Computed values

Q: What does DFT (PBE) give for a 2D sheet of SnSSe (uniaxial strain ε$_{yy}$ = +1.5%, y in-plane and ⊥ shortest lattice vector) (remark: doubtful)?
A: The E$_{vac}$ − E$_{VBM}$ is 6.42 eV.

Task: estimate the DFT (PBEsol) result for the magnesium palladium arsenide Mg$_3$Pd$_3$As$_4$ (space group P$\bar{4}$3m, No. 215) ([111] axis strained by +1.6%, remaining dimensions unchanged).
Answer: ⟨d$_{NN}$⟩ 2.557 Å, shortest Mg–neighbor distance in the first coordination shell 2.786 Å and distance from magnesium to the furthest atom in its first coordination sphere 2.999 Å

Q: What does PET-OMat-S (machine-learned potential) give for HfZrMoN3 (space group P-3m1)?
A: The C44 is 176.5 GPa, the VRH Poisson's ratio is 0.340, the isotropic aggregate V$_P$ is 6.168 km s⁻¹, the aggregate shear-wave velocity V$_S$ is 3.040 km s⁻¹ and the Θ$_D$ (elastic) is 453.0 K.

Q: What does MACE-MPA-0+D3(BJ) (machine-learned potential) give for Zn$_2$NBr (space group Pnma, No. 62)?
A: The Hill-averaged shear modulus G$_H$ is 20.47 GPa, the Hill-averaged Young's modulus is 54.70 GPa, the VRH Poisson's ratio is 0.336, the isotropic aggregate V$_P$ is 4.006 km s⁻¹, the aggregate shear-wave velocity V$_S$ is 1.991 km s⁻¹ and the Θ$_D$ (elastic) is 253.6 K.

Q: What does DFT (PBE) give for the hafnium niobium silicide HfNbSi$_4$ (space group F222, No. 22)?
A: The ΔH$_f$ is -0.53 eV per atom.

Q: What does DFT (PBE) give for Ge3SSeTe (space group No. 8) (+0.8% uniaxial deformation along [001]) (remark: doubtful: the gap is so narrow that the bands may be crossed or inverted)?
A: The calculated E$_g$^dir is 0.112 eV.

Q: What does GFN1-xTB (tight binding) give for GeSi5N8 (space group I-4)?
A: The atomic volume is 10.7 Å³/atom.

Task: estimate the DFT (PBEsol) result for the silver platinum yttrium oxide AgPt$_2$YO$_4$ (space group I4/mmm, No. 139).
Answer: crystal density 10.51 g/cc, ⟨d$_{NN}$⟩ 2.039 Å, cell parameter a 4.025 Å, c-axis lattice parameter 12.69 Å and mean distance d$_{avg}$ of the 8 nearest atoms from the Y site 2.365 Å

Q: What does GFN1-xTB (tight binding) give for a 2D sheet of MoSe$_2$ (molybdenum diselenide) (+1% equibiaxial in-plane strain)?
A: The strain energy E$_s$ is 1.904 meV atom⁻¹ and the average in-plane stress (tensile positive) is 0.921 N/m.

Task: estimate the HSE06@PBE result for the zinc tin sulfide ZnSnS$_3$ (space group P3m1, No. 156) (initial structure: P3m1).
Answer: calculated E$_g$^dir 1.953 eV

Task: estimate the r2SCAN+D3(BJ) result for spinel Sn3N4 (space group Fd-3m).
Answer: double refraction (n$_e$ − n$_o$) 0.000

Q: What does PET-MAD-S 1.6 (machine-learned potential) give for the platinum germanide PtGe$_4$ (space group Ccce, No. 68) (remark: without LO-TO splitting)?
A: The top zone-centre optical mode is 212 1/cm.